Computed values

Within r2SCAN meta-GGA, bcc Fe (Im-3m) is found to have a maximum on-site magnetic moment of 2.81 μ_B, a μ0M of 2.62 T, a Fermi-level spin polarization magnitude of 66 % and an energy by which FM order is favored over the best competing order of 141 meV per magnetic atom. Experiment gives it an ordered moment of 2.22 μB (bcc, for Fe, polarised neutron diffraction) and a saturation magnetisation of 2.15 T (purified).
RbNa2ScF6 (R3c) was studied in DFT-LDA, where its volume equals 13.8 Å³/atom.
hexagonal CaHf(BO3)2 (P63/m, No. 176) was studied in HSE06 hybrid DFT, where its computed minimum vertical gap between the valence and conduction bands equals 6.89 eV.
Within HSE06 hybrid DFT, trigonal LiSrAlSb2 (P3m1, No. 156) is found to have a computed Eg of 0.44 eV.
Within r2SCAN+D4, trigonal LiCuGe3Te4 (P3m1, No. 156) is found to have a ΔHf of -0.17 eV atom⁻¹.
orthorhombic SnBrF (Pnma, No. 62) was studied in r2SCAN+rVV10, where its ΔHf equals -1.64 eV atom⁻¹.
KF3 (Im-3) was studied in DFT (PBE), where its total magnetic moment per atom equals 0.50 μ_B/atom.
Within r2SCAN meta-GGA, BaMgSi (P21/m) is found to have a ΔHf of -0.43 eV atom⁻¹.
monoclinic LiLu2RuO6 (P21/c, No. 14) was studied in r2SCAN meta-GGA, where its computed minimum vertical gap between the valence and conduction bands equals 1.20 eV.
monoclinic La5S8I15 (Cm, No. 8) was studied in r2SCAN meta-GGA, where its computed Eg equals 2.29 eV.
Within r2SCAN meta-GGA, cubic Gd2Pd3Pt3 (Im-3m, No. 229) is found to have a crystallographic density Dx of 14.49 g/cm³, a signed distance to the hull of all other phases (positive above) of 14 meV/atom, a cohesive energy of the solid of 5.60 eV atom⁻¹ and a density of states at the Fermi level of 0.62 per eV per atom.
PbHfF6 (Fm-3m) was studied in r2SCAN meta-GGA, where its crystallographic density Dx equals 4.68 g/cm³, its signed distance to the hull of all other phases (positive above) equals 61 meV/atom and its cohesive energy of the solid equals 5.29 eV atom⁻¹.
PdPb2 (I4/mcm) was studied in r2SCAN meta-GGA, where its ΔHf equals -0.21 eV atom⁻¹.
Within r2SCAN meta-GGA, monoclinic Mn2Hg15O3 (C2/m, No. 12) is found to have a volume of 21.9 Å³/atom.
tetragonal KBaFe2O6 (P4/mmm, No. 123) was studied in r2SCAN meta-GGA, where its maximum on-site magnetic moment equals 2.97 μ_B, its μ0M equals 0.79 T, its Fermi-level spin polarization magnitude equals 44 % and its energy by which FM order is favored over the best competing order equals 66.9 meV per magnetic atom.
Within BEEF-vdW, tetragonal LaYOs4P4 (P4/mmm, No. 123) (compare: mixture) is found to have an energy of formation ΔEf at the BEEF-vdW level of -0.743 eV atom⁻¹, a BEEF-vdW ensemble standard deviation of the formation energy of 0.105 eV atom⁻¹, an ensemble spread of the energy of decomposition into competing phases of 84 meV/atom and a share of ensemble functionals that energetically favor it over the mixture of competing phases of 25 %.